Q: What does HSE06 give for N on O's site next to interstitial H in HfO2 in Pca21 (charge -1, spin 1/2, on the O site with 3 Hf at a mean 2.10 Å, about C1 symmetry, nucleus: Hf with 7 O at 2.07 to 2.39 Å, 3.21 Å from the atom with the most spin) (remark: this charge is never the stable one; the electron may be partly the host's own)?
A: The ∫(ρ↑ − ρ↓) dV over the atom's Voronoi cell is 0.226 electrons, the s-orbital spin population in the atom's PAW sphere is 0.002 electrons, the p-projected spin magnetization within the atom's PAW sphere is 0.002 electrons and the d contribution to the site's PAW-sphere spin magnetisation is 0.196 electrons.